Computed values

ωB97M-V//ωB97X-D3(BJ) gives the gas-phase dissociation GeH2(GeH3)⁻ → GeH2⁻ + GeH3 (remark: not checked against measurements) a 0 K dissociation energy of 2.88 eV.
optB88-vdW//rev-vdW-DF2 predicts that adsorbed AlI₂ on Al/Ni-terminated NiAl(110) (remark: the same calculation in rev-vdW-DF2 missed its lab check; some starts fell apart, so it may be short-lived) has a formation energy with Al(s), HI(g) and H₂(g) as reference states of -3.60 eV.
PBEsol (partly with r2SCAN force constants) + T-matrix and Boltzmann transport predicts that a F substitutional on O in rhombohedral ZnInGaO₄ (space group R3m, rhombohedral) (RTA at 300 K, ordered model, O site with 1 Ga and 3 Zn neighbors, q = +1, defect density 1e20 cm⁻³, without phonon-carrier scattering) (remark: the same calculation in r2SCAN missed its lab check on dopants that give free carriers; the defect's scattering is probably a little low; the real, disordered material conducts heat much less well) has a phonon frequency at 50% cumulative lattice thermal conductivity of 1.4 THz and a phonon MFP Λ at κ_cum/κ_L = 50% of 220 nm.
HSE06 on r2SCAN+rVV10 geometries gives ZrO₂:Mg (3.12 cat%) in the monoclinic P21/c phase with compensating V_O on 1.56% of sites (lattice-matched to the polar phase's (111) plane under -1% biaxial strain, own minimum-energy orientation, cation disorder from a single Zr₃₁MgO₆₃ SQS) (remark: not checked against measurements; the monoclinic phase is strongly distorted) an energy relative to the polar o-phase (Pca2_1) film of 3.6 meV per formula unit.
r2SCAN-D4//ωB97X-D3(BJ) gives the gas-phase dissociative ionization e⁻ + ZnEt(NEt2) → Zn(NEt2)⁺ + C2H5 + 2 e⁻ (remark: not checked against measurements) a thermochemical threshold at 0 K of 9.75 eV.
one-shot HSE06 on r2SCAN+rVV10 orbitals and geometries gives an unsupported (001) slab of rutile GeO₂ (space group P42/mnm) containing 6 cation layers (bare surfaces) (remark: not checked against measurements; the k-mesh can miss a band edge) an ionisation potential averaged over the two faces of 8.25 eV, a mean electron affinity of the two faces of 5.71 eV and a computed E_gap (counting any surface states) of 2.5 eV.
PBEsol ΔSCF on r2SCAN geometries predicts that a tungsten divacancy in 2H-WSe₂ (2H polytype, at the measured lattice, charge 0, atom: Se with 2 Se at 2.49 to 2.59 Å and 1 W at 2.51 Å, bonded to the defect's own Se) (remark: such values missed their lab check, which had only other elements) has a Se 3d core-level binding energy shift from the defect-free crystal of 0.15 eV.
PBE0-D3(BJ)//ωB97X-D3(BJ) predicts that gaseous Si(NMe2)3(OH) (name: tris(dimethylamino)(hydroxy)silane) (remark: not checked against measurements) has a vertical ionization energy of 7.53 eV and an adiabatic ionization energy (AIE) of 7.01 eV.
LC-ωPBE-D3(BJ)/SMD//B3LYP-D4 with no outer waters predicts that the aqueous conversion of [Co(CH2N5)2(H2O)4] (octahedral, quartet, ligand bound by 2 ring N) to [Co(CH2N5)2(H2O)3] (trigonal bipyramidal, quartet, ligand bound by 2 ring N) (balanced by liquid water; ligand, in any protonation state: 5-aminotetrazolate) (remark: not checked against measurements) has a standard ΔG at 25 °C of 7.7 kJ mol⁻¹.
ωB97X-D3(BJ) gives gaseous Rh(O2CH)3⁺ (doublet, cation of: tris(formato)rhodium) a Rh partial atomic charge (Hirshfeld) of 0.86 e, a Hirshfeld charge on each formato ligand of 0.05 e, a Hirshfeld spin population on the Rh atom of 0.82 and a Hirshfeld spin population on each formato ligand of 0.06.
r2SCAN+rVV10 predicts that H-covered W(110) at a coverage of 1.2 H atoms/nm², starting from the clean surface (surface area of 0.85 nm² per cell) has a total number of ruptured back bonds in the cell of 0.0.
ωB97M-V without VV10//ωB97X-D3(BJ) gives gaseous SnCl3(O2CH) (name: trichloro(formato)tin) (remark: not checked against measurements) a static electronic polarizability (α_xx + α_yy + α_zz)/3 of 14.1 Å3.
r2SCAN+rVV10 gives polar o-ZrO₂ with 12.5% of the cations replaced by Gd and 3.12% of the O sites left vacant as compensation ((001) film, 0% biaxial strain, Zr₂₈Gd₄O₆₂ SQS cell, single domain, axis 1 = long axis, axis 3 ∥ P (fluorite reference)) (remark: not checked against measurements; a more distorted form of the stress-free polar phase is lower) an elastic constant C11 of 333 GPa, an elastic constant C22 of 360 GPa, an elastic constant C33 of 373 GPa, an elastic constant C23 of 134 GPa, an elastic constant C13 of 121 GPa and an elastic constant C12 of 142 GPa.
ωB97M-V/SMD//B3LYP-D4 gives acid hydrolysis of the Si–C bond in the low-k organosilicate cluster model Si(OSiH₃)(OH)₂-CH₃ by aqueous H₃O⁺ (1 M etchant, 3 more waters treated explicitly, direct channel with no intermediate adduct, distinct from the lowest-lying path found) (remark: this method missed its lab check; probably too high, as the hydronium must stay beside the bond) a maximum Gibbs energy rise from the reactants or any minimum to a later transition state at 25 °C of 189.4 kJ mol⁻¹.
PBEsol ΔSCF on r2SCAN+rVV10 geometries gives a B atom (in BCl2; bonded to 2 Cl, and to N of the surface) of reacted BCl3 (split into BCl2 (on N) and Cl (on Ga)) on bare GaN (101̄0) substrate (θ = 1.01 nm⁻²) (remark: not checked against measurements; other products may be lower; less sure, as electrons probably drifted into a level that the hole pulls down) a B 1s chemical shift referenced to the boron atom bonded to 3 Cl in the free BCl₃ molecule of -2.36 eV.
PBEsol + harmonic transition-state theory on rescaled r2SCAN geometries and vibrations gives Oᵢ migration in cubic HfN (space group Fm3̄m, cubic) (P_O₂ = 1 bar, hypothetical dilute solution with compound formation suppressed) (remark: not checked against measurements; beyond the dilute limit, so only a formal value) a log₁₀ of the permeability Φ (atoms m⁻¹ s⁻¹) at 100 °C of -11.4.